Simulation summary

At the DFT-PBEsol level, CsAgSnCl6 in P312 shows a formation energy of -1.16 eV/atom.
According to DFT-r2SCAN, tetragonal Fe<sub>7</sub>Ir (100) in I4/mmm, No. 139 (6.0 Å thin film) has a work function of 4.88 eV.
At the DFT-HSE06 level, monoclinic KTcCl<sub>3</sub> in Cc, No. 9 shows a calculated widest gap near the Fermi level of 3.378 eV and a calculated gap between filled and empty levels of 3.378 eV.
According to DFT-r2SCAN, a neutral Pd vacancy in LaPdMnGe2 in I-4m2 (25-atom cell, from the pure elements) has a formation energy of 2.06 eV.
According to DFT (LDA), neutral interstitial oxygen (O<sub>i</sub>) in orthorhombic Zn<sub>6</sub>SSe<sub>5</sub> in Pmm2, No. 25 (24-atom simulation cell) has a calculated widest gap near the Fermi level of 0.918 eV and a calculated gap between filled and empty levels of 0.918 eV.
According to DFT-HSE06, monoclinic ordered Sr<sub>0.2</sub>Ca<sub>0.8</sub>S (100) in C2/m, No. 12 (11.6 Å thin film) has an electron affinity of 2.81 eV.
At the DFT-HSE06 level, tetragonal Ti<sub>5</sub>GaSb<sub>2</sub> (101) in I4/mcm, No. 140 (4.6 Å thin film) shows a work function of 4.00 eV.
According to vdW-DF3-opt1, a sheet of orthorhombic Cu<sub>2</sub>Te in Cmcm, No. 63 (2 monolayers) (remark: doubtful: the k-mesh, or the interpolation on it, may be too coarse) has a density of states within about 0.2 eV of the Fermi level of 0.583 states/eV per atom.
At the DFT-PBEsol level, tetragonal NbRu<sub>5</sub>Si<sub>4</sub> in P4/mmm, No. 123 shows a lowest optical phonon at the zone centre (negative if imaginary) of 37.92 cm⁻¹.
At the DFT-r2SCAN level, tetragonal Pt<sub>2</sub>CuZn (100) in I4/mmm, No. 139 (9.9 Å thin film) shows a mean distance to the nearest neighbour of 2.619 Å, a distance between the film's outermost nuclei of 7.976 Å and a shortest distance between two atoms of 2.588 Å.
At the DFT-r2SCAN level, a neutral Bi vacancy in Ba4BiSe2 in I41/amd (28-atom cell) shows a mean outward shift of the defect site's first shell of neighbours of 0.012 Å and a largest shift of a host atom of 0.092 Å.
At the MACE-MPA-0 (machine-learned potential) level, a gold-for-platinum substitution (Au<sub>Pt</sub>) in tetragonal PtPdCuSn in I-4m2, No. 119 (1-in-8 replacement) shows a substitution energy of 0.76 eV.